Simulation summary

Within RPBE//r2SCAN+rVV10, the removal of one surface atom as SiF4(g) on α-quartz SiO2(10-10) with 7.6 vicinal silanols per nm², after adsorbing 4.6 HF per nm² (in-plane supercell area: 1.31 nm2) (remark: not checked against measurements; an upper bound) is found to have an E_rem, lowest value among the sites found, any ligands sourced from the surface of 2.37 eV. c-CeO2(111) (fluorite, Fm-3m, free-standing slab, 6 cation layers) ((1×2) surface supercell, unpassivated, 2 Y_Ce + 1 V_O per 102 Å², dopants in the top cation layer) was studied in LDA on r2SCAN+rVV10 geometries (remark: the same calculation in r2SCAN+rVV10 missed its lab check), where its Y seg. energy vs. mid-slab position (favourable when negative) equals -0.156 eV per Y. gaseous Ga(dmae) (name: (2-dimethylaminoethoxo)gallium) was studied in binary-encounter-Bethe (BEB) theory on G0W0 levels//ωB97X-D3(BJ) (remark: this method missed its lab check), where its maximum total ionisation cross section by electron impact equals 18.9 Å². Within HSE, Si on Al's site near the interface of amorphous Al2O3 on amorphous InGaZn4O7 (2.0 Å into the amorphous Al2O3 from interface 1, at a site bonded to 4 O) (remark: one site in one model; shallow levels aren't counted) is found to have a thermodynamically stable charge state for all Fermi levels in the gap of amorphous InGaZn4O7 of 1 e. An F atom (bonded to H, and to Zr of the surface; donating an H bond to O) of intact adsorbed HF on pristine monoclinic ZrO2(-111) (coverage 0.75 × 10¹⁴ cm⁻²) was studied in r2SCAN ΔSCF on r2SCAN+rVV10 geometries (remark: not checked against measurements; at best metastable, as a reacted form is lower), where its F 1s binding energy minus that of F bonded to H in gaseous HF equals -3.31 eV, its F 1s CLS in the initial-state approximation, relative to F bonded to H in isolated HF molecules equals -0.39 eV and its core-hole screening part of the F 1s CLS relative to F bonded to H in an isolated HF molecule equals -2.92 eV. Within GGA-PBEsol, vanadium hopping between interstitial positions in cassiterite (SnO2) (path: the lowest for long-range travel along one line, charge +3) (remark: not checked against measurements) is found to have a migration barrier of 0.71 eV and a pressure derivative of the migration barrier, dE_m/dP of 4.1 Å^3. An O atom (bonded to 2 Ga and 1 Zn; 3.95 Å from the defect) at interstitial H (charge -1; as a hydroxyl; nearest metals Zn at 2.4 Å, Ga at 2.5 Å, Ga at 2.6 Å, Zn at 2.7 Å and Ga at 3.0 Å) in Ga-Zn-O in the amorphous phase (Ga:Zn at. ratio 1:1) was studied in r²SCAN (remark: such values missed their lab check; a learned potential made the glass; metals trap two of the electrons; includes a lasting rearrangement of the glass), where its C_Q (e²qQ/h) of ¹⁷O equals -5.59 MHz and its EFG asymmetry parameter η equals 0.43. A Ga atom (bonded to 4 O; 3.03 Å from the defect) at interstitial H (charge -1; as H on metal; nearest metals Ga at 1.6 Å, In at 2.3 Å, Ga at 3.0 Å, In at 3.1 Å and Ga at 3.2 Å) in In-Ga-O in the amorphous phase (In:Ga at. ratio 1:5) was studied in r²SCAN (remark: not checked against measurements; a learned potential made the glass; usually not the lowest form at this charge; without the cell's charged background, about 0.2 eV higher per unit of positive charge; with the core hole its sign may differ), where its initial-state chemical shift of the Ga 1s binding energy from its mean in the defect-free film equals 0.17 eV and its initial-state chemical shift of the Ga 1s XPS binding energy from the same atom's defect-free value equals -0.15 eV. An S atom (in C2H5S; bonded to C, and to Al of the surface) of reacted EtSH (split into C2H5S (on Al) and H (on O)) on bare a-Al2O3 (coverage 0.90 × 10¹⁴ cm⁻²) was studied in HSE06 ΔSCF on r2SCAN+rVV10 geometries (remark: its lab check passed, but had no case like this; one small patch, and a learned potential made the glass; other products may be lower), where its S 2p3/2 core-level binding energy (CLBE, from the surface's pre-adsorption vacuum level, aligned to one measured peak) equals 167.01 eV. a layer of F atoms adsorbed on the (110) surface of Mo3Si terminated by Si (F coverage of 4.4 atoms/nm²) was studied in BEEF-vdW on rescaled rev-vdW-DF2 geometries (remark: the same calculation in rev-vdW-DF2 missed its lab check on pure metals), where its average adsorption energy per F atom relative to HF(g) − ½ H2(g), negative if exothermic equals -1.14 eV. Within HSE06 on r2SCAN geometries, an In atom (bonded to 6 O; 2.77 Å from the defect) at interstitial H (charge +1; as a hydroxyl; nearest metals In at 2.6 Å, In at 2.6 Å, In at 2.6 Å, In at 2.8 Å and In at 3.2 Å) in In-Ga-O in the amorphous phase (In:Ga at. ratio 3:1) (remark: such values missed their lab check, which had only other elements; a learned potential made the glass; includes a lasting rearrangement of the glass; the sign means little, as η is near 1) is found to have an indium-115 quadrupolar coupling C_Q of -123 MHz. Copper replacing gallium at the arsenic core of the Lomer edge dislocation in GaAs [F-43m, cubic] (Burgers vector 1/2⟨110⟩, line along ⟨110⟩, glide plane (001), core structure: 5/7 ring, one defect per 16.0 Å of line) was studied in HSE06 on r2SCAN geometries (remark: not checked against measurements; the crystal between the cell's cores is strongly sheared), where its stable q (core site, E_F 47% of the way from VBM to CBM) equals -2 e, its most stable charge state in the bulk with the Fermi level 47% of the way up the gap equals -2 e, its Fermi level above the bulk VBM at which the defect in the bulk changes between charge states 0 and -1 equals 0.12 eV and its Fermi level above the bulk VBM at which the defect in the bulk changes between charge states -1 and -2 equals 0.49 eV. AlP [F-43m, cubic] (fully relaxed (111)[1-10] shear deformation) was studied in r²SCAN, where its volumetric strain at a shear strain of 21% equals -1.7 %, its volumetric strain at a shear strain of 24.5% equals -2.4 %, its volumetric strain at a shear strain of 28% equals -3.3 %, its volumetric strain at a shear strain of 31.5% equals -4.2 %, its volumetric strain at a shear strain of 35% equals -5.4 % and its volumetric strain at a shear strain of 38.5% equals -6.8 %. the uncharged aqueous species [Fe(C5H7O2)(OH)(H2O)2] (distorted trigonal bipyramidal, quintet, ligand bound by 2 carbonyl O; ligand, in any protonation state: acetylacetonate) was studied in B3LYP-D4/C-PCM with no outer waters, where its length of the O–H bond to the most positive H atom equals 0.971 angstrom, its zero-point energy equals 448.9 kJ mol⁻¹ and its Fe coordination number equals 5. Within r2SCAN+rVV10, the reaction Sc* + 3 F* + TMEDA(g) → Sc vacancy + ScF3(TMEDA)(g) (TMEDA = tetramethylethylenediamine) at a top Sc atom (originally bonded to 6 F) on ScF3(100) (6-fold coordinated site) (in-plane supercell area: 1.62 nm2) (remark: not checked against measurements; includes a rearrangement of the surface; the vacancy's form may be peculiar to r2SCAN+rVV10) is found to have a net reaction energy per atom removed of 2.17 eV. Within PBE0-D3(BJ)/SMD//B3LYP-D4 with no outer waters and a literature proton hydration energy, the aqueous half-reaction [Cu(C3H6NO2)(H2O)4]⁺ + e⁻ ⇌ [Cu(C3H6NO2)(H2O)] + 3 H2O (ligand, in any protonation state: β-alaninate) (remark: the same calculation in ωB97M-V/SMD missed its lab check; the method's mean absolute error on like measurements is 0.38 V) is found to have a standard electrode potential vs SHE of 0.11 V.